Computed values

RPBE ΔSCF on r2SCAN+rVV10 geometries predicts that a surface Mo atom (bonded to O and 10 Mo, and to Cl of the adsorbate; 1.1 Å below the adsorbate-free surface's top heavy atom; one of 4 alike) beside reacted TiCl4 (split into Cl2Ti (on Mo and O) and 2 × Cl (on Mo)) on Mo(110) with one threefold-site O atom per two top-layer Mo atoms (2×1 periodicity) (areal coverage of 0.89 per square nanometer) (remark: its lab check passed, but had no case like this; other products may be lower) has a binding energy of the Mo 3d5/2 photoemission line (zero at the Fermi level, calibrated using one measured line) of 228.11 eV and a XPS chemical shift of Mo 3d5/2 from the substrate component of 0.22 eV.